orthorhombic Bi2CsClF6 (space group Imm2) by HSE06 hybrid DFT -> calculated Eg (direct) 5.69 eV
tetragonal TiPd2Te2 (space group I-42d) by HSE06 hybrid DFT -> calculated Eg (direct) 0.91 eV